amorphous indium gallium zinc oxide with an atomic ratio of In:Ga:Zn = 1:1:2, Zn atom (with a share of the trapped electrons; neighbours O at 1.97, 2.00 and 2.01 Å; nearest metal In at 2.53 Å; 2.34 Å from the defect) at an O vacancy holding one H (charge -1; as H on metal; the missing O was bonded to 1 In, 1 Ga and 2 Zn; nearest metals Zn at 2.1 Å, In at 2.3 Å, Zn at 2.3 Å, Ga at 2.5 Å and Ga at 3.4 Å); r2SCAN ΔSCF (remark: not checked against measurements; a learned potential made the glass; metals trap two of the electrons, and in HSE06 such forms are almost never as stable as charge +1; includes a lasting rearrangement of the glass; without the cell's charged background, about 0.2 eV higher per unit of positive charge); core-level Zn 2p binding-energy shift (relative to its element's mean in the defect-free film): 0.12 eV
reduced-density amorphous InGaZnO4 (ρ = 5.24 g cm⁻³), Zn atom (with a share of the trapped electrons; neighbours O at 1.92 and 1.94 Å; nearest metal Ga at 2.55 Å; 1.4 Å from the defect) at an O vacancy (charge 0; the missing O was bonded to 1 Ga and 2 Zn; nearest metals Zn at 1.4 Å, Zn at 1.6 Å, Ga at 1.6 Å, Zn at 3.5 Å and Ga at 3.6 Å); r2SCAN ΔSCF (remark: not checked against measurements; a learned potential made the glass); core-level Zn 2p binding-energy shift (relative to its element's mean in the defect-free film): 0.41 eV
amorphous In-Zn-O with In:Zn = 1:3, Zn atom (neighbours O at 1.94, 1.97, 1.99 and 2.09 Å; nearest metal Zn at 2.94 Å; 2.28 Å from the defect) at interstitial H (charge +1; as a hydroxyl; nearest metals Zn at 2.3 Å, Zn at 2.3 Å, Zn at 2.5 Å, Zn at 2.5 Å and In at 2.6 Å); LAK ΔSCF on r2SCAN geometries (remark: not checked against measurements; a learned potential made the glass; without the cell's charged background, about 0.2 eV higher per unit of positive charge); core-level Zn 2p binding-energy shift (relative to its element's mean in the defect-free film): 0.42 eV
amorphous In-Ga-Zn oxide (In:Ga:Zn = 1:1:4), Zn atom (with a share of the trapped electrons; neighbours O at 1.99, 1.99 and 2.01 Å; nearest metal Zn at 2.64 Å; 1.71 Å from the defect) at an O vacancy (charge 0; the missing O was bonded to 4 Zn; nearest metals Zn at 1.7 Å, Zn at 1.8 Å, Zn at 2.0 Å, Zn at 2.1 Å and Zn at 2.8 Å); HSE06 ΔSCF on r2SCAN geometries (remark: not checked against measurements; a learned potential made the glass); core-level Zn 2p binding-energy shift (relative to its element's mean in the defect-free film): -0.11 eV
a-SiO2 on a-InGaZnO4, Zn atom (bonded to 4 O at 1.93 to 2.13 Å; 4.1 Å from the defect's centre; 3.2 Å into the amorphous InGaZnO4 from the interface) at a Ga vacancy with added H (charge 0; 2.8 Å into the amorphous InGaZnO4 from the interface) in a stack; r2SCAN ΔSCF on HSE06 geometries (remark: atoms' shifts narrowly missed their lab check; one small model of the interface; includes a wider rearrangement of the stack); core-level Zn 2p binding-energy shift (relative to the mean line inside the amorphous InGaZnO4 without the defect): 0.39 eV
a-HfO2 on a-InGaZnO4, Zn atom (bonded to 5 O at 1.96 to 2.17 Å; 4.5 Å into the amorphous InGaZnO4 from the interface) in a stack; PBEsol ΔSCF on HSE06 geometries (remark: atoms' shifts narrowly missed their lab check; one small model of the interface); core-level Zn 2p binding-energy shift (relative to the mean line inside the amorphous InGaZnO4): -0.45 eV; initial-state part of the Zn 2p shift (relative to the mean line inside the amorphous InGaZnO4): -0.48 eV; final-state (screening) part of the Zn 2p shift (relative to the mean line inside the amorphous InGaZnO4): 0.03 eV
amorphous indium gallium zinc oxide with an atomic ratio of In:Ga:Zn = 3:1:2, Zn atom (neighbours O at 1.91, 1.99, 2.06 and 2.18 Å; nearest metal Zn at 2.67 Å; 2.04 Å from the defect) at an O vacancy (charge +2; the missing O was bonded to 1 In, 2 Ga and 1 Zn; nearest metals Zn at 2.0 Å, In at 2.1 Å, Ga at 2.2 Å, Ga at 2.3 Å and In at 3.7 Å); HSE06 ΔSCF on r2SCAN geometries (remark: not checked against measurements; a learned potential made the glass; includes a lasting rearrangement of the glass; without the cell's charged background, about 0.2 eV higher per unit of positive charge); core-level Zn 2p binding-energy shift (relative to its element's mean in the defect-free film): 0.40 eV
amorphous In-Zn oxide (In:Zn = 1:5), Zn atom (with a share of the trapped electrons; neighbours O at 1.97, 1.98 and 2.00 Å; nearest metal In at 2.80 Å; 4.17 Å from the defect) at interstitial H (charge -1; as a hydroxyl; nearest metals Zn at 2.4 Å, Zn at 2.4 Å, Zn at 2.6 Å, Zn at 2.8 Å and Zn at 2.9 Å); LAK ΔSCF on r2SCAN geometries (remark: not checked against measurements; a learned potential made the glass; it may ionize in a larger cell; metals trap two of the electrons, and in HSE06 such forms are almost never as stable as charge +1; includes a lasting rearrangement of the glass; without the cell's charged background, about 0.2 eV higher per unit of positive charge); core-level Zn 2p binding-energy shift (relative to its element's mean in the defect-free film): -0.09 eV
amorphous indium gallium zinc oxide with an atomic ratio of In:Ga:Zn = 2:1:2, Zn atom (neighbours O at 1.93, 1.96, 2.03 and 2.06 Å; nearest metal Zn at 2.97 Å; 2.26 Å from the defect) at an O vacancy (charge +2; the missing O was bonded to 1 In, 1 Ga and 1 Zn; nearest metals Zn at 2.3 Å, Ga at 2.7 Å, In at 3.0 Å, In at 3.1 Å and Ga at 3.4 Å); LAK ΔSCF on r2SCAN geometries (remark: not checked against measurements; a learned potential made the glass; without the cell's charged background, about 0.2 eV higher per unit of positive charge); core-level Zn 2p binding-energy shift (relative to its element's mean in the defect-free film): 0.14 eV
amorphous indium gallium zinc oxide with an atomic ratio of In:Ga:Zn = 5:1:6, Zn atom (neighbours O at 1.95, 1.96 and 2.06 Å; H at 1.69 Å; nearest metal Zn at 2.74 Å; 1.69 Å from the defect) at an O vacancy holding one H (charge +1; as H on metal; the missing O was bonded to 2 In and 2 Zn; nearest metals Zn at 2.2 Å, In at 2.2 Å, Zn at 2.6 Å, Zn at 2.6 Å and In at 2.7 Å); LAK ΔSCF on r2SCAN geometries (remark: not checked against measurements; a learned potential made the glass; without the cell's charged background, about 0.2 eV higher per unit of positive charge); core-level Zn 2p binding-energy shift (relative to its element's mean in the defect-free film): 0.30 eV